DFT results

formula  case  functional  remark  mean electron affinity χ of the two faces, referenced to the bulk conduction band minimum [eV]
a free-standing (001) film of 8 cation layers cut from monoclinic (P21/c) ZrO2  with 2 × (O replaced by 2 F) on each face per 27 Å² cell  one-shot HSE06 on r2SCAN+rVV10 orbitals and geometries  not checked against measurements; the k-mesh can miss a band edge  4.76
T-phase (P42/nmc) HfO2 (100) film with 8 layers of metal ions and vacuum on both sides  indices for (a, b, c) = (3.6, 3.6, 5.2) Å, 3 HCl(ads) per 37 Å² on each side  r2SCAN+rVV10  not checked against measurements; some molecules are loosely bound and turn easily; sensitive to the arrangement of H; the k-mesh can miss a band edge  3.26
free-standing (110) film of 5 cation layers cut from zinc blende (F-43m) ZnO  indexed with a = 4.5 Å, b = 4.5 Å, c = 4.5 Å, no adsorbates  r2SCAN+rVV10  not checked against measurements; the k-mesh can miss a band edge  5.20
a free-standing (110) film of 12 cation layers cut from cubic (fluorite, Fm-3m) CeO2  bare  one-shot HSE06 on r2SCAN+rVV10 orbitals and geometries  not checked against measurements; one-shot gaps come out too wide in this compound; the k-mesh can miss a band edge  1.60
T-phase (P42/nmc) Hf0.5Zr0.5O2 (001) film with 6 layers of metal ions and vacuum on both sides  hkl for a 3.6 × 3.6 × 5.2 Å cell, Hf/Zr planes alternating, +1 O (peroxide) per face per 26 Å²  r2SCAN+rVV10  not checked against measurements; the k-mesh can miss a band edge  3.40
a free-standing (100) film of 8 cation layers cut from rock salt (Fm-3m) MgO  2×2 cell, with 1 × (O replaced by 2 F) on each face per 35 Å² cell  one-shot HSE06 on r2SCAN+rVV10 orbitals and geometries  not checked against measurements; the k-mesh can miss a band edge  1.21
substrate-free alpha-Ga2O3 film (R-3c corundum) with (11-20) orientation and 6 layers of cations  indexed with a = 5.0 Å, b = 5.0 Å, c = 13.4 Å, no adsorbates  r2SCAN+rVV10  not checked against measurements; the k-mesh can miss a band edge  4.87
a free-standing (100) film of 8 cation layers cut from α-PbO2-type (Pbcn) TiO2  indexed on a 4.5 × 5.5 × 4.9 Å cell, bare  one-shot HSE06 on r2SCAN+rVV10 orbitals and geometries  not checked against measurements; one-shot gaps come out too wide in this compound; the k-mesh can miss a band edge  4.24
(11-20)-cut slab of B4 (wurtzite, P63mc) AlN with 10 cationic layers and vacuum on both sides  double-sided HF adsorption, 1 per side per 27 Å² cell  one-shot HSE06 on r2SCAN+rVV10 orbitals and geometries  not checked against measurements; sensitive to the arrangement of H; the k-mesh can miss a band edge  2.27